DFT results

FeAl2 [P4/mmm], Zn substituting for Fe, 1 in 8
functional: PBEsol+DMFT
largest long-lived d-shell local moment in the paramagnetic state: 0.615 μB
largest instantaneous d-shell magnetic moment: 1.736 μB

3C-SiC [F-43m], V substituting for Si, 12.5% V
functional: DFT-HSE06
remark: doubtful
calculated largest spacing between adjacent energy levels near the Fermi level: 1.243 eV
experiment: undoped SiC (3C, F-43m): band gap = 2.2 eV (298 K)

Ti6HfIn [Amm2]
functional: SCAN+rVV10
DOS near EF (about ±0.4 eV): 1.148 states/eV per atom

CsRb2YI6 [R3, no. 146], Te substitutional on I (site 1 of 2), 1 in every 18 substituted
functional: DFT-PBEsol
total spin moment ms of the cell: 1 μB
maximum local spin moment: 0.485 μB

Co2Pt4CuAl [Cm, no. 8], (010) face, 6.8 Å thin film
functional: DFT-HSE06
remark: doubtful: it includes the strain energy of another functional's geometry
surface energy σ: 1.81 J/m2

Sc4CN [C2/m]
functional: DFT-PBEsol
calculated band gap: 0.00 eV

ScAgGe [P-6m2, no. 187]
functional: DFT-PBEsol
mean atomic volume: 18.1 Å^3/atom

Mg2WPd9 [P4/mmm, no. 123]
functional: DFT-r2SCAN
unit-cell edge length a: 3.904 Å
c-axis length: 11.88 Å